Computed values

the intermediate in the aqueous cleavage of the Ga-O bond of Ga(OH)2(H2O)-OGa(OH)2(H2O) (a cluster model of Ga2O3) by HO2⁻ (keeping its O-O bond), 3 further explicit waters, etchant at 1 mol/L, a path on which the metal first binds the new group; at this point: with the bond whole and a new group other than water on the metal
functional: B3LYP-D4/C-PCM
Ga–O distance to the leaving group: 1.902 Å